NbRu3, (0001) film, about 9 Å thick, with Co for the outermost Ru by GGA-PBEsol → mean nearest-neighbor separation 2.521 Å, geometric thickness (center to center of the outermost atoms) 6.199 Å, substituent–host nearest-neighbor distance in the film 2.525 Å